a shorted capacitor of polar (Pca21) Hf0.5Zr0.5O2 (001) between Mo(110) electrodes, 8 cation planes thick, ordered alloy, bcc Mo strained to fit the film, abrupt single-domain model, polarization counted from cubic fluorite, with Al in place of the metal of the electrode's first plane at its top interface, polarized toward the top interface
functional: r2SCAN+rVV10
remark: the same calculation in HSE06 missed its lab check
E$_C$ − E$_F$ at the interface that the polarisation points away from: 1.44 eV
Schottky barrier for electrons Φ$_{Bn}$ (P toward the contact): 0.52 eV
hole Schottky barrier height with polarization pointing away from the interface: 3.14 eV
hole barrier height for polarization directed toward the interface: 4.06 eV

a shorted capacitor of polar (Pca21) Hf0.5Zr0.5O2 (001) between N-ended TiN(111) electrodes, 8 cation planes thick, ordered alloy, rock-salt TiN strained to fit the film, abrupt single-domain model, polarization counted from cubic fluorite, with 1/2 H added for each outermost cation at its top interface, polarized away from the top interface
functional: RPBE on r2SCAN+rVV10 geometries
remark: the same calculation in HSE06 missed its lab check; an electrode reconstructed
E$_C$ − E$_F$ at the interface that the polarisation points away from: 1.82 eV
Schottky barrier for electrons Φ$_{Bn}$ (P toward the contact): 4.00 eV
hole Schottky barrier height with polarization pointing away from the interface: 2.39 eV
hole barrier height for polarization directed toward the interface: 0.21 eV

shorted metal-ferroelectric-metal structure of Pca2_1 Hf$_{0.5}$Zr$_{0.5}$O$_2$(001) with W(110) as top and bottom electrodes, 8 cation planes thick, ordered alloy, bcc W strained to fit the film, abrupt single-domain model, polarization counted from cubic fluorite, with Hf in place of all the outermost cations at its top interface, polarized away from the top interface
functional: TASK on r2SCAN+rVV10 geometries
remark: the same calculation in HSE06 missed its lab check
E$_C$ − E$_F$ at the interface that the polarisation points away from: 1.82 eV
Schottky barrier for electrons Φ$_{Bn}$ (P toward the contact): 2.42 eV
hole Schottky barrier height with polarization pointing away from the interface: 3.53 eV
hole barrier height for polarization directed toward the interface: 2.93 eV

shorted metal-ferroelectric-metal structure of Pca2_1 HfO$_2$(001) with Mo(110) as top and bottom electrodes, 8 cation planes thick, bcc Mo strained to fit the film, abrupt single-domain model, polarization counted from cubic fluorite, with 1/2 O added and 1/2 H added for each outermost cation at its top interface, polarized away from the top interface
functional: RPBE on r2SCAN+rVV10 geometries
remark: the same calculation in HSE06 missed its lab check
E$_C$ − E$_F$ at the interface that the polarisation points away from: 1.79 eV
Schottky barrier for electrons Φ$_{Bn}$ (P toward the contact): 2.20 eV
hole Schottky barrier height with polarization pointing away from the interface: 2.79 eV
hole barrier height for polarization directed toward the interface: 2.37 eV